Simulation summary

Hg2Zn3S5 (R3m), under uniaxial strain of -3% in the [1-100] direction by Stillinger-Weber (force field) → volume 21.6 Å^3/atom
CaAg6Ga2 (P4/mmm) by MACE-MPA-0 (machine-learned potential) (remark: doubtful: it relaxed to a cell whose proportions differ from the given one's by over 8%) → K0 57 GPa
LiMnSb (P4/nmm) by r2SCAN (remark: not the ground state; doubtful) → volume 23.5 Å^3/atom
MgAu2Al (Fm-3m) by r2SCAN → a 6.430 Å, ρ 11.12 g/cm³, ⟨dNN⟩ 2.784 Å
BeOsSi (I4mm) by HSE06 → calculated bandgap energy 1.21 eV
VCuIn2 (P4/mmm) by PBEsol → formation energy 0.14 eV atom⁻¹
HfTi2PdNi3P4 (Pm), on the lattice of HfTi2PdNi3As4 by r2SCAN → Debye temperature (elastic) 406.4 K
CuInSn2O6 (R3) by OFR2 (remark: doubtful: the average over energy may be far from the value at the Fermi level itself, and can even change the other way) → DOS near EF (about ±0.2 eV) 0.744 states/eV per atom
SrBi2PbO6 (R3) by BEEF-vdW → photon energy at which the absorption coefficient reaches 10 μm⁻¹ 2.129 eV, optical reflectance for 589 nm light 26.65 %, 589 nm refractive index 3.073, k (589 nm) 0.412, 193 nm refractive index 1.554, k (193 nm) 1.561
Fe4Si3Ge3 (C222), under uniaxial strain of +1.5% in the [001] direction by r2SCAN → a 7.580 Å, unit cell dimension b 7.612 Å, c-axis length 8.763 Å, ρ 6.904 g/cm³, ⟨dNN⟩ 2.261 Å, smallest first-neighbour distance of iron 2.238 Å
CsKMoBr6 (F-43m) by PET-OMat-S (machine-learned potential) → Hill-averaged shear modulus GH 2.84 GPa, modulus of elasticity (Hill average) 7.71 GPa, C11 12.38 GPa, C12 7.45 GPa, C44 3.12 GPa, Hill-averaged Poisson ratio 0.359
UWN4 (P4/mmm), biaxial ε∥ = +1.5%, (001) plane by HSE06 → volume 10.9 Å^3/atom
ScPt2Co (P4/mmm) by PBEsol+SOC → calculated bandgap energy 0.00 eV
C8H2Cl4O4 (C2/m), at 1.5 GPa by DD-r2SCANH → calculated bandgap energy 5.90 eV
Cr3NbHf2N6 (P3m1), under 5 GPa by rMGGAC → total magnetic moment per atom 0.61 μB/atom
AgCd5 (I4/mcm) by r2SCAN → DOS near EF (about ±0.4 eV) 0.300 states/eV per atom
CaHfS3 (R-3) by HSE06 → photon energy at which the absorption coefficient reaches 10 μm⁻¹ 3.514 eV, optical reflectance for 589 nm light 18.75 %, 589 nm refractive index 2.528, k (589 nm) 0.000, 193 nm refractive index 2.333, k (193 nm) 1.129
BaMg2GaO4F (I4/mcm) by SevenNet-l3i5+D3(BJ) (machine-learned potential) (remark: without LO-TO splitting) → highest phonon wavenumber at q = 0 (without LO–TO splitting) 669 1/cm
Ga2Al4N3As3 (P3m1), [1-100] axis strained by +1.6%, remaining dimensions unchanged by PBEsol → ⟨dNN⟩ 2.086 Å, smallest first-neighbour distance of arsenic 2.333 Å, distance from As to its farthest first-shell neighbor 2.477 Å
SnAl2GeP4 (Fmm2) by HSE06 (remark: doubtful: it includes the strain energy of another functional's geometry) → formation energy -0.20 eV atom⁻¹
Ni3AgSn3 (Cm) by MACE-MPA-0 (machine-learned potential) → volume 17.7 Å^3/atom
Ba4Mg4AsP3O2 (Amm2) by PBEsol (remark: doubtful: the gap is so narrow that the bands may be inverted) → hole effective mass (harmonic mean over directions) 0.410 mₑ
MgYNi4 (F-43m) by PET-OMat-S (machine-learned potential) → volume 14.2 Å^3/atom
Cd2InSbO6 (R3), [0001] axis strained by +2.25%, remaining dimensions unchanged by PBEsol+D3(BJ) → calculated minimum direct energy gap 0.590 eV